DFT results

Calculations on monoclinic Ni4Co2AuIn3 (Pm, #6) with DFT (PBEsol) yield a volume per atom of 15.1 Å³ per atom. Calculations on monoclinic AlPSe (P2_1/m, #11) with rev-vdW-DF2 yield a volume per atom of 25.0 Å³ per atom.